First-principles data

HSE06+D3(BJ) gives Sb substituting for Zr (next to 6 S) in Zr3S3Se2Te [P3m1] (1 in 12) a D(E) averaged from about 0.4 eV below to about 0.4 eV above E<sub>F</sub> of 0.105 states/eV per atom.
EV93 gives MoTiS<sub>2</sub>Se<sub>2</sub> [P3m1, no. 156] a D(E) averaged from about 0.4 eV below to about 0.4 eV above E<sub>F</sub> of 0.272 states/eV per atom.
r²SCAN predicts that Mn2RhSe4 [P1] has a D(E) averaged from about 0.4 eV below to about 0.4 eV above E<sub>F</sub> of 0.382 states/eV per atom, a spin polarization near the Fermi level of -33.21 % and a largest on-site spin moment of 4.296 μB.
r2SCAN+SOC gives P substituting for C (next to 3 Mo and 3 Ta) in Ta2Mo5C3N4 [P-6m2] (16.7% P) a D(E) averaged from about 0.4 eV below to about 0.4 eV above E<sub>F</sub> of 0.428 states/eV per atom.
HSE06 predicts that Ag replacing In (4-fold site) in In<sub>3</sub>Zn<sub>4</sub>La<sub>2</sub>Mg [C222, no. 21] (1 in every 9 substituted) has a D(E) averaged from about 0.4 eV below to about 0.4 eV above E<sub>F</sub> of 0.375 states/eV per atom.
r2SCAN+D3(BJ) gives Cd substituting for La in orthorhombic LaTiO3 [Pnma] (12.5% Cd) a D(E) averaged from about 0.4 eV below to about 0.4 eV above E<sub>F</sub> of 0.397 states/eV per atom.
rev-vdW-DF2 gives Rh<sub>3</sub>Ti<sub>5</sub> [P6<sub>3</sub>/mcm, no. 193] a D(E) averaged from about 0.4 eV below to about 0.4 eV above E<sub>F</sub> of 1.210 states/eV per atom.
r2SCAN+SOC gives Pt<sub>6</sub>Sr<sub>2</sub>BSb [R-3m, no. 166] a D(E) averaged from about 0.4 eV below to about 0.4 eV above E<sub>F</sub> of 0.316 states/eV per atom.